DFT results

Task: estimate the r²SCAN result for CsKLiH$_3$ (space group P2$_1$/m, no. 11).
Answer: mean Bader charge on cesium atoms 0.77 e, mean Bader charge on potassium atoms 0.79 e, mean Bader charge on lithium atoms 0.87 e and mean Bader charge on hydrogen atoms -0.81 e

Task: estimate the r²SCAN result for Cs2CdZn2O4 (space group C2/m).
Answer: mean Bader charge on cesium atoms 0.82 e, mean Bader charge on cadmium atoms 1.17 e, mean Bader charge on zinc atoms 1.19 e and mean Bader charge on oxygen atoms -1.30 e

Task: estimate the r²SCAN result for SrAu$_5$Al$_3$ (space group Cmcm, no. 63).
Answer: mean Bader charge on strontium atoms 1.48 e, mean Bader charge on gold atoms -1.40 e and mean Bader charge on aluminum atoms 1.83 e

Q: What does r²SCAN+U give for MgTi$_4$O$_8$ (space group F$\bar{4}$3m, no. 216)?
A: The mean Bader charge on magnesium atoms is 1.77 e, the mean Bader charge on titanium atoms is 2.19 e and the mean Bader charge on oxygen atoms is -1.32 e.

Task: estimate the r²SCAN result for La$_6$AgZn$_3$ (space group P2$_1$/m, no. 11).
Answer: mean Bader charge on lanthanum atoms 0.85 e, mean Bader charge on silver atoms -1.41 e and mean Bader charge on zinc atoms -1.23 e

Task: estimate the r²SCAN+U result for calcite-type MnCO3.
Answer: mean Bader charge on manganese atoms 1.62 e, mean Bader charge on carbon atoms 2.37 e and mean Bader charge on oxygen atoms -1.33 e

Task: estimate the r²SCAN+rVV10 result for Fr$_2$NaScAt$_6$ (space group Fm$\bar{3}$m, no. 225).
Answer: mean Bader charge on francium atoms 0.83 e, mean Bader charge on sodium atoms 0.85 e, mean Bader charge on scandium atoms 1.74 e and mean Bader charge on astatine atoms -0.71 e

Q: What does r²SCAN+U give for YMnW$_2$O$_8$ (space group P1, no. 1)?
A: The mean Bader charge on yttrium atoms is 2.32 e, the mean Bader charge on manganese atoms is 1.56 e, the mean Bader charge on tungsten atoms is 3.00 e and the mean Bader charge on oxygen atoms is -1.23 e.

Task: estimate the r²SCAN result for monoclinic tridymite (SiO$_2$) (space group Cc, no. 9).
Answer: mean Bader charge on silicon atoms 3.37 e and mean Bader charge on oxygen atoms -1.68 e

Q: What does r²SCAN+U give for Sr$_4$Ca$_4$Co$_7$FeO$_{24}$ (space group Cm, no. 8)?
A: The mean Bader charge on strontium atoms is 1.63 e, the mean Bader charge on calcium atoms is 1.63 e, the mean Bader charge on cobalt atoms is 1.76 e, the mean Bader charge on iron atoms is 1.96 e and the mean Bader charge on oxygen atoms is -1.14 e.

Q: What does r²SCAN+rVV10 give for hydrophilite (CaCl$_2$)?
A: The mean Bader charge on calcium atoms is 1.61 e and the mean Bader charge on chlorine atoms is -0.81 e.

Task: estimate the r²SCAN result for Hf$_2$TiN$_3$ (space group I4/mmm, no. 139).
Answer: mean Bader charge on hafnium atoms 2.13 e, mean Bader charge on titanium atoms 1.65 e and mean Bader charge on nitrogen atoms -1.97 e

Q: What does r²SCAN+U give for RbCuPuCl$_5$ (space group C2/c, no. 15)?
A: The mean Bader charge on rubidium atoms is 0.89 e, the mean Bader charge on copper atoms is 0.69 e, the mean Bader charge on plutonium atoms is 2.04 e and the mean Bader charge on chlorine atoms is -0.72 e.

Q: What does r²SCAN+rVV10 give for CaSbS$_2$I (space group C2/m, no. 12)?
A: The mean Bader charge on calcium atoms is 1.52 e, the mean Bader charge on antimony atoms is 1.28 e, the mean Bader charge on sulfur atoms is -1.05 e and the mean Bader charge on iodine atoms is -0.70 e.

Q: What does r²SCAN give for Sr$_2$GaSn$_3$ (space group Cm, no. 8)?
A: The mean Bader charge on strontium atoms is 1.35 e, the mean Bader charge on gallium atoms is -0.38 e and the mean Bader charge on tin atoms is -0.77 e.

Q: What does r²SCAN give for La$_2$Ni$_3$CuSi$_4$ (space group P$\bar{4}$m2, no. 115)?
A: The mean Bader charge on lanthanum atoms is 1.52 e, the mean Bader charge on nickel atoms is -0.66 e, the mean Bader charge on copper atoms is -0.32 e and the mean Bader charge on silicon atoms is -0.18 e.

Task: estimate the r²SCAN result for Pd$_5$Cu$_2$Au$_4$ (space group C2/m, no. 12).
Answer: mean Bader charge on palladium atoms -0.02 e, mean Bader charge on copper atoms 0.36 e and mean Bader charge on gold atoms -0.15 e

Q: What does r²SCAN give for Fe2P-type Mn$_2$P (space group P$\bar{6}$2m, no. 189)?
A: The mean Bader charge on manganese atoms is 0.62 e and the mean Bader charge on phosphorus atoms is -1.25 e.

Task: estimate the r²SCAN+rVV10 result for Ag$_4$GeTe$_3$ (space group Cc, no. 9).
Answer: mean Bader charge on silver atoms 0.14 e, mean Bader charge on germanium atoms 0.38 e and mean Bader charge on tellurium atoms -0.31 e

Q: What does r²SCAN+rVV10 give for C5H6N10O (space group P-1)?
A: The mean Bader charge on carbon atoms is 1.20 e, the mean Bader charge on hydrogen atoms is 0.46 e, the mean Bader charge on oxygen atoms is -0.34 e and the mean Bader charge on nitrogen atoms is -0.84 e.

Q: What does r²SCAN give for BaLaMg$_2$In$_2$ (space group P$\bar{3}$m1, no. 164)?
A: The mean Bader charge on barium atoms is 1.24 e, the mean Bader charge on lanthanum atoms is 1.12 e, the mean Bader charge on magnesium atoms is 1.16 e and the mean Bader charge on indium atoms is -2.34 e.

Task: estimate the r²SCAN result for Sc6RhCu2 (space group Immm).
Answer: mean Bader charge on scandium atoms 1.20 e, mean Bader charge on rhodium atoms -3.12 e and mean Bader charge on copper atoms -1.77 e

Q: What does r²SCAN give for V$_4$Mo$_2$C$_3$As$_3$ (space group C2/c, no. 15)?
A: The mean Bader charge on vanadium atoms is 1.36 e, the mean Bader charge on molybdenum atoms is 1.11 e, the mean Bader charge on carbon atoms is -1.67 e and the mean Bader charge on arsenic atoms is -0.88 e.

Task: estimate the r²SCAN result for ScHfRhZn (space group P4mm, no. 99).
Answer: mean Bader charge on scandium atoms 1.52 e, mean Bader charge on hafnium atoms 1.44 e, mean Bader charge on rhodium atoms -1.80 e and mean Bader charge on zinc atoms -1.17 e